Simulation summary

| compound | space group | system | theory | longest distance from Rh to its first shell of neighbours [Å] | strain normal to the (010) plane [%] |
|---|---|---|---|---|---|
| Y2ScRh3Ni3In3 | #44 | (010)-plane biaxial strain: +1% | r²SCAN | 3.465 | -1.038 |